| Crystal | System | Theory | Remark | Result |
|---|---|---|---|---|
| N vacancy with 2 H atoms added near the interface between Al2O3 and Al0.25Ga0.75N(0001) | depth 1.5 Å in the Al0.25Ga0.75N, Ga-polar (0001) face against Al2O3, interface 1 | DFT (r2SCAN) | one site in one model; the passivant doesn't stay bonded at the defect; the defect moves or rebonds away from this site; an unsure charge correction; its depth differs with its charge; the same calculation in HSE06 missed its lab check | +5/+3 trap level above the Al0.25Ga0.75N valence band edge 1.04 eV |
| Ga DB (N_3 back-bonds) with added Cl, SiO2 on polar Al0.25Ga0.75N, near-interface | 0.6 Å from interface 1 on the Al0.25Ga0.75N side, metal-face Al0.25Ga0.75N(0001) in contact with SiO2 | TASK | one site in one model; one charge is only metastable; a lower structure may be missing; the passivant also bonds to other atoms; the passivant doesn't stay bonded at the defect; the defect moves or rebonds away from this site; a nearby site is lower; a lower state of another sort isn't counted; the same calculation in HSE06 missed its lab check | 0/-1 trap level above the Al0.25Ga0.75N valence band edge 3.86 eV; 0/-2 trap level above the Al0.25Ga0.75N valence band edge 3.76 eV |